Calculated properties

Compound  Symmetry  Theory  Result
TaMo₃BeB₃  Amm2, no. 38  r2SCAN  electrons per atom (filled shells, Ta 5d) 3.9; band centre from the Fermi level (filled shells, Ta 5d) -3.78 eV; electrons per atom (filled shells, Mo 4d) 5.1; band centre from the Fermi level (filled shells, Mo 4d) -3.34 eV; electrons per atom (filled shells, B 2p) 2.5; band centre from the Fermi level (filled shells, B 2p) -4.82 eV
SrIr₂Sn₂  I4/mmm, no. 139  r2SCAN  electrons per atom (filled shells, Ir 5d) 8.2; band centre from the Fermi level (filled shells, Ir 5d) -2.68 eV; electrons per atom (filled shells, Sn 5s) 1.5; band centre from the Fermi level (filled shells, Sn 5s) -8.15 eV; electrons per atom (filled shells, Sn 5p) 3.0; band centre from the Fermi level (filled shells, Sn 5p) -3.53 eV
Eu₂Ta₂O₇  Cmcm, no. 63  r2SCAN  electrons per atom (filled shells, O 2p) 4.9; band centre from the Fermi level (filled shells, O 2p) -5.90 eV
SnGeSe₃  P2₁/c, no. 14  r2SCAN+rVV10  electrons per atom (filled shells, Sn 5s) 1.9; band centre from the valence band top (filled shells, Sn 5s) -5.37 eV; electrons per atom (filled shells, Sn 5p) 1.7; electrons per atom (filled shells, Ge 4s) 1.3; band centre from the valence band top (filled shells, Ge 4s) -9.81 eV; electrons per atom (filled shells, Ge 4p) 2.2
SrPt  P6₃/mmc, no. 194  r2SCAN  electrons per atom (filled shells, Pt 5d) 9.4; band centre from the Fermi level (filled shells, Pt 5d) -2.75 eV
Cu₅ZnGa₂  P4/mmm, no. 123  r2SCAN  electrons per atom (filled shells, Ga 4p) 3.1; band centre from the Fermi level (filled shells, Ga 4p) -4.02 eV
La8RuAl2  C2/m  r2SCAN  electrons per atom (filled shells, La 5d) 2.3; band centre from the Fermi level (filled shells, La 5d) -1.36 eV; electrons per atom (filled shells, La 4f) 0.2; band centre from the Fermi level (filled shells, La 4f) -1.08 eV; electrons per atom (filled shells, Ru 4d) 7.3; band centre from the Fermi level (filled shells, Ru 4d) -2.12 eV
Ba₂Au₄Zn₃Sn  P-4m2, no. 115  r2SCAN  electrons per atom (filled shells, Sn 5s) 1.7; band centre from the Fermi level (filled shells, Sn 5s) -7.31 eV; electrons per atom (filled shells, Sn 5p) 3.5; band centre from the Fermi level (filled shells, Sn 5p) -2.76 eV
Ta₆Mo₅Ga  Immm, no. 71  r2SCAN  electrons per atom (filled shells, Ta 5d) 3.9; band centre from the Fermi level (filled shells, Ta 5d) -2.22 eV; electrons per atom (filled shells, Mo 4d) 5.3; band centre from the Fermi level (filled shells, Mo 4d) -2.11 eV; electrons per atom (filled shells, Ga 4s) 1.1; band centre from the Fermi level (filled shells, Ga 4s) -7.41 eV
Ca₂YPaN₄  P2/m, no. 10  r2SCAN  electrons per atom (filled shells, Y 4d) 1.5; band centre from the valence band top (filled shells, Y 4d) -1.83 eV; electrons per atom (filled shells, Pa 6d) 2.0; band centre from the valence band top (filled shells, Pa 6d) -2.33 eV; electrons per atom (filled shells, Pa 5f) 1.6; band centre from the valence band top (filled shells, Pa 5f) -1.20 eV
C20H14SSe  P-1  r2SCAN+rVV10  electrons per atom (filled shells, C 2p) 3.1; electrons per atom (filled shells, H 1s) 0.7; band centre from the valence band top (filled shells, H 1s) -5.68 eV; electrons per atom (filled shells, Se 4p) 4.0; band centre from the valence band top (filled shells, Se 4p) -2.10 eV; electrons per atom (filled shells, S 3p) 4.3
AuInGa3  P21/m  r2SCAN  electrons per atom (filled shells, Ga 4s) 1.3; band centre from the Fermi level (filled shells, Ga 4s) -5.92 eV; electrons per atom (filled shells, Ga 4p) 2.0; band centre from the Fermi level (filled shells, Ga 4p) -3.93 eV
Fe₃(SO₄)₄·14H₂O  P-1, no. 2  r2SCAN+U+rVV10  electrons per atom (filled shells, Fe 3d) 5.8; band centre from the valence band top (filled shells, Fe 3d) -6.61 eV; electrons per atom (filled shells, H 1s) 0.4; band centre from the valence band top (filled shells, H 1s) -9.37 eV; electrons per atom (filled shells, S 3p) 1.2; band centre from the valence band top (filled shells, S 3p) -8.34 eV
Sr2Ni  Pnma  r2SCAN+rVV10  electrons per atom (filled shells, Ni 3d) 9.1; band centre from the Fermi level (filled shells, Ni 3d) -1.65 eV
K4P2Se6·4H2O  Cmce  r2SCAN  electrons per atom (filled shells, O 2p) 5.0; band centre from the valence band top (filled shells, O 2p) -5.33 eV; electrons per atom (filled shells, Se 4p) 4.6; band centre from the valence band top (filled shells, Se 4p) -1.44 eV
Sr3Ir4Si4  I-43m  r2SCAN  electrons per atom (filled shells, Ir 5d) 8.2; band centre from the Fermi level (filled shells, Ir 5d) -3.10 eV; electrons per atom (filled shells, Si 3p) 3.0; band centre from the Fermi level (filled shells, Si 3p) -3.42 eV
TlPuS₂  P6₃/mmc, no. 194  r2SCAN+rVV10  electrons per atom (filled shells, Tl 6s) 1.9; band centre from the valence band top (filled shells, Tl 6s) -5.22 eV; electrons per atom (filled shells, Tl 6p) 0.9; electrons per atom (filled shells, Pu 6d) 2.0; electrons per atom (filled shells, Pu 5f) 5.3; band centre from the valence band top (filled shells, Pu 5f) -1.02 eV
K₃CeAc₂O₆  C2/m, no. 12  r2SCAN+U  electrons per atom (filled shells, K 3p) 5.9; band centre from the valence band top (filled shells, K 3p) -15.32 eV; electrons per atom (filled shells, Ce 5d) 1.2; band centre from the valence band top (filled shells, Ce 5d) -4.15 eV; electrons per atom (filled shells, Ce 4f) 1.2; band centre from the valence band top (filled shells, Ce 4f) -0.39 eV
Rb₂ZrSe₃  Cmcm, no. 63  r2SCAN+rVV10  electrons per atom (filled shells, Rb 4p) 6.0; band centre from the valence band top (filled shells, Rb 4p) -10.79 eV; electrons per atom (filled shells, Zr 4d) 2.7; electrons per atom (filled shells, Se 4p) 4.9; band centre from the valence band top (filled shells, Se 4p) -1.72 eV
triclinic FeVO₄  -  r2SCAN+U  electrons per atom (filled shells, Fe 3d) 5.6; band centre from the valence band top (filled shells, Fe 3d) -5.56 eV; electrons per atom (filled shells, V 3d) 2.9; band centre from the valence band top (filled shells, V 3d) -3.14 eV; electrons per atom (filled shells, O 2p) 4.9; band centre from the valence band top (filled shells, O 2p) -2.34 eV
Ba₄B₁₁O₂₀F  Cmc2₁, no. 36  r2SCAN  electrons per atom (filled shells, F 2p) 5.8; band centre from the valence band top (filled shells, F 2p) -2.59 eV
La2Rh4In3  Cmce  r2SCAN  electrons per atom (filled shells, La 5d) 2.1; band centre from the Fermi level (filled shells, La 5d) -2.62 eV; electrons per atom (filled shells, La 4f) 0.2; band centre from the Fermi level (filled shells, La 4f) -1.81 eV; electrons per atom (filled shells, Rh 4d) 8.4; band centre from the Fermi level (filled shells, Rh 4d) -2.21 eV
Ta4Ga2C  Pbam  r2SCAN  electrons per atom (filled shells, C 2p) 3.3; band centre from the Fermi level (filled shells, C 2p) -4.71 eV
Cu2Ag8In  C2/m  r2SCAN  electrons per atom (filled shells, In 5p) 2.6; band centre from the Fermi level (filled shells, In 5p) -3.38 eV